Calculated properties

Crystal, Space group, System, Method, Theoretical gap between filled and empty levels [eV]
barium indate, "C2/c, no. 15", "neutral Ba vacancy (VBa) (site 2 of 2), cell size N_atoms = 36", PBEsol+D3, 0.000
WMo₃S₆Se₂, "Imm2, no. 44", "neutral H interstitial defect (Hᵢ), cell size N_atoms = 24", HSE06+D3(BJ), 0.000